| Crystal | Space group | Method | Formation energy [eV per atom] |
|---|---|---|---|
| CsGaBr3 | C2/m, #12 | DFT-r2SCAN | -1.6 |